Task: estimate the hybrid DFT (HSE06) result for InAl3N4 (P3m1).
Answer: calculated maximum gap around the Fermi energy 2.630 eV and calculated E_LUMO − E_HOMO 2.630 eV

Q: What does RPBE+D3 give for the (100) surface of GeSi2N4 (P21/m) (13.5 Å film) (remark: doubtful: it includes the strain energy of another functional's geometry)?
A: The specific surface energy is 2.25 J/m².